formula & space group & system & method & remark & result \\
\hline
Hf1 Se6 Ta1 Ti1 & P3m1 & - & r2SCAN & - & DOS near E$_F$ (about ±0.4 eV) 0.320 states/eV per atom \\
Pb5 S3 Se3 Sn1 & P3m1 & N dopant on a S site (site 1 of 3), 1-in-9 replacement & r2SCAN & doubtful & total spin magnetic moment of the cell 0.500 μ_B; maximum local spin moment 0.069 μ_B \\
Au7 Pd3 & C2/m & - & OFR2 & - & DOS near E$_F$ (about ±0.4 eV) 0.389 states/eV per atom \\
Nb1 V4 Zr1 & F$\bar{4}$3m & Ta dopant on a vanadium site, 1-in-16 replacement & vdW-DF-C09 & doubtful: it includes the strain energy of another functional's geometry & energy of substitution 0.17 eV \\
KNaLaNbO5 & P4/nmm & (100) surface, 8.6 Å film & PBEsol & - & IP 4.29 eV \\
Bi1 C1 O3 & - & sheet & PBEsol & - & EA 3.11 eV \\
Ba1 Cu2 In1 & P6$_3$/mmc & (10$\bar{1}$0) surface plane, 7.8 Å thin film & PBEsol & - & surface energy per unit area 0.97 J/m2 \\
Cu3 Ge2 Sr1 & C2/m & - & HSE06 & doubtful: it includes the strain energy of another functional's geometry & enthalpy of formation -0.26 eV/atom \\
In5 S7 & C2/m & (110) surface plane, 7.2 Å thin film & r2SCAN & - & ⟨d$_{NN}$⟩ 2.472 angstrom; extent of the slab's atomic coordinates along the surface normal 6.609 angstrom; shortest interatomic distance 2.366 angstrom \\
Fe4 Ti1 Zn1 & F$\bar{4}$3m & Ag dopant on a Zn site, 1-in-4 replacement & PBEsol & doubtful & energy of substitution 0.77 eV \\
Al1 Ir1 Mo1 & Imma & - & PBEsol & - & enthalpy of formation -0.35 eV/atom \\
tetragonal perovskite PbTiO$_3$ & - & Lu dopant on a Ti site, 1-in-8 replacement & HSE06 & - & theoretical largest gap near E$_F$ 3.123 eV; theoretical energy of the lowest unoccupied state relative to the highest occupied state 0.000 eV \\